Calculations on the aqueous cleavage of the Si-Ge bond of SiH2(OH)-GeH3 (a cluster model of SiGe) by HF (3 further explicit waters, etchant at 1 mol/L, associative path) with LC-ωPBE-D3(BJ)/SMD//B3LYP-D4 (remark: this method missed its lab check) yield a Gibbs free energy of the reactant complex relative to the separated reactants at 25 °C of 19.7 kJ mol⁻¹, a relative free energy ΔG of the adduct IM1 at 25 °C (separated reactants taken as zero) of 55.3 kJ mol⁻¹, a ΔG‡(TS2) with respect to the separated reactants for Si–Ge bond scission at 25 °C of 81.9 kJ mol⁻¹, a free energy of intermediate 2, with the bond cleaved and a new group on the centre, relative to the isolated reactants at 25 °C of 71.6 kJ mol⁻¹ and a relative free energy of the product complex (PC) at 25 °C, with the sum of the isolated reactants set to zero of -79.1 kJ mol⁻¹.
With ωB97M-V/C-PCM//B3LYP-D4, we obtain for the aqueous cleavage of the Si-Si bond of Si(OSiH3)3-SiH3 (a cluster model of silicon under its native oxide) by F⁻ (3 additional explicit H₂O, etchant at 1 mol L⁻¹, associative reaction path) (remark: this method missed its lab check) a Gibbs free energy of the reactant complex relative to the separated reactants at 25 °C of 51.3 kJ mol⁻¹, a relative free energy ΔG of the adduct IM1 at 25 °C (separated reactants taken as zero) of 25.0 kJ mol⁻¹, a relative Gibbs energy of TS2 (Si-Si cleavage, 25 °C, separated reactants = 0) of 65.0 kJ mol⁻¹, a free energy of intermediate 2, with the bond cleaved and a new group on the centre, relative to the isolated reactants at 25 °C of 40.3 kJ mol⁻¹, a Gibbs free energy change at 25 °C from the isolated reactants to the third transition state (transfer of hydrogen) of 63.1 kJ mol⁻¹ and a relative free energy of the product complex (PC) at 25 °C, with the sum of the isolated reactants set to zero of -91.9 kJ mol⁻¹.